DFT results

formula  space group  method  E_form of a 5 nm particle from MLFF-relaxed slabs not re-relaxed in DFT [eV atom⁻¹]
tetragonal Cs2BaZn4Ga4Sb8O32  P-4  PBEsol, with faces that a learned potential relaxed and DFT didn't  -1.579
tetragonal BaFe10Ge5  P4/m  r²SCAN, with faces that a learned potential relaxed and DFT didn't  0.114
Sr2(SO4)2·H2O  P3121  r²SCAN, with faces that a learned potential relaxed and DFT didn't  -2.078
orthorhombic CsMn2Se3  Cmcm  r²SCAN+rVV10, with faces that a learned potential relaxed and DFT didn't  -0.940